DFT results

BiSb₃Se₄Te₂, 2D slab | PBEsol+D3(BJ) | conduction band minimum below the vacuum level 4.84 eV
L12 Pd₃V | mBEEF | density of states N(E) averaged over approximately E_F ± 0.4 eV 1.083 states/eV per atom | spin polarization ratio near the Fermi energy 67.32 % | maximum spin magnetic moment on a single atom 1.749 μ_B
CdHgSnSiP4 [Ama2] | SG4 | atomic volume 22.9 Å3/atom
BaPbHgO2Br2 [Cm] | DFT-r2SCAN | atomic volume 25.3 Å3/atom
Fe₈Ta₃Mg [P3m1], neutral point defect v_Fe (site 4 of 4), 36-site supercell | DFT-r2SCAN | density of states N(E) averaged over approximately E_F ± 0.4 eV 0.718 states/eV per atom | spin polarization ratio near the Fermi energy 4.29 % | net magnetic moment of the simulation cell (spin only) 38.7 μ_B | maximum spin magnetic moment on a single atom 2.187 μ_B
IGZO [R3m], point defect Li_In, substitution level 1/4 | HISS | computed gap between the highest occupied and lowest unoccupied levels 2.292 eV | net magnetic moment of the simulation cell (spin only) 2 μ_B | maximum spin magnetic moment on a single atom 0.633 μ_B
CdNi₄Lu [F4̄3m], neutral point defect Ni_Cd, 24-site supercell | DFT-r2SCAN | average outward displacement of the defect's nearest neighbors -0.041 angstrom | largest host-atom relaxation distance 0.105 angstrom
Zn₂In₃ScN₂ [Amm2] | PET-MAD-S 1.6 (machine-learned potential) | atomic volume 16.8 Å3/atom
TaHf₃S₄Se₄ [Cm], neutral point defect v_Se (site 4 of 4), 24-site supercell | r2SCAN+D3(BJ) | density of states N(E) averaged over approximately E_F ± 0.4 eV 0.417 states/eV per atom
AgLuTe₂(100) slab [P4̄2₁m], slab thickness = 6.9 Å | r2SCAN+SOC | E_vac − E_VBM 5.65 eV
4Hb-tantalum diselenide, point defect Ga_Ta (site 2 of 2), substitution level 1/12 | DFT-HSE06 (remark: doubtful: it includes the strain energy of another functional's geometry) | ΔE_sub 3.33 eV
Ga₆Co₅ [C2/m] | DFT-PBEsol | density of states N(E) averaged over approximately E_F ± 0.4 eV 0.526 states/eV per atom